At the r2SCAN on r2SCAN+rVV10 geometries level, intact adsorbed Ru(EtCp)2 on amorphous Si3N4 with 4.3 NH2 and 4.3 NH per nm² (coverage 0.86 per nm²) (remark: one small patch, and a learned potential made the glass; the surface is metastable, as it has a lower form) shows a ΔVL on adsorption with respect to the adsorbate-free substrate of 0.09 eV.
At the r2SCAN on r2SCAN+rVV10 geometries level, the adsorbed product of the step O-H* + Cu(dmap)2 → O-Cu(dmap)* + Hdmap (dmap = 1-dimethylamino-2-propoxo) on α-cristobalite SiO₂(101) with 4.9 Q³ silanols/nm² (coverage 0.61 per nm²) (remark: the product may have lower forms) shows a ΔVL on adsorption with respect to the adsorbate-free substrate of -1.02 eV.
At the r2SCAN on r2SCAN+rVV10 geometries level, intact adsorbed SiH2(NEt2)2 on MgO(100) (clean surface) (coverage 0.57 per nm²) shows a ΔVL on adsorption with respect to the adsorbate-free substrate of -0.02 eV.
According to r2SCAN on r2SCAN+rVV10 geometries, the adsorbed product of the step Ge-H* + Ta(NMe2)5 → Ge-Ta(NMe2)4* + HNMe2 on germanium (100) surface in the 2×1 reconstruction with one hydrogen atom bonded to each dimer atom (coverage 0.78 per nm²) (remark: the product may have lower forms) has a ΔVL on adsorption with respect to the adsorbate-free substrate of -1.42 eV.
According to r2SCAN on r2SCAN+rVV10 geometries, intact adsorbed TiCl4 on GaAs(110) (clean surface) (coverage 0.74 per nm²) has a ΔVL on adsorption with respect to the adsorbate-free substrate of 0.43 eV.
At the r2SCAN on r2SCAN+rVV10 geometries level, intact adsorbed MeOH on hydroxylated monoclinic HfO₂(001) surface (7.6 bridging OH/nm²) (coverage 0.95 per nm²) shows a ΔVL on adsorption with respect to the adsorbate-free substrate of -0.54 eV.
At the r2SCAN on r2SCAN+rVV10 geometries level, reacted acetic acid (split into C2H3O2 (on Zn) and H (on O)) on unfunctionalized (101̄0) face of ZnO in the wurtzite structure (coverage 0.75 per nm²) (remark: other products may be lower) shows a ΔVL on adsorption with respect to the adsorbate-free substrate of -0.35 eV.
At the r2SCAN on r2SCAN+rVV10 geometries level, intact adsorbed SiMe2(NMe2)2 on bare Si0.5Ge0.5(100), with buckled dimers (p(2×2)) (coverage 0.82 per nm²) (remark: one random arrangement of the alloy; at best metastable, as a reacted form is lower) shows a ΔVL on adsorption with respect to the adsorbate-free substrate of -1.47 eV.